{"compound": "Al(CH3)3* dissociation into Al(CH3)2* and CH3* on Cl-precovered Mo(321) (7.2 Cl/nm²)", "system": "A = 1.11 nm²", "method": "rev-vdW-DF2", "remark": "this method missed its lab check on clean surfaces' barriers; the layer rearranges into a higher form than its reference, and a lower one may exist", "transition-state energy referenced to the vapor-phase reactant [eV]": -0.53}
{"compound": "surface reaction Si3H8_ad → SiH3SiH2SiH2_ad + H_ad on Si-terminated WSi2(112) (tetragonal phase) in the presence of 6.4 coadsorbed Br per nm²", "system": "A = 1.24 nm²", "method": "RPBE//rev-vdW-DF2", "remark": "the layer has a lower arrangement that the search missed; the surface itself rearranges; the layer rearranges into a higher form than its reference, and a lower one may exist; the saddle is mainly another motion than the bond's breaking", "transition-state energy referenced to the vapor-phase reactant [eV]": 2.32}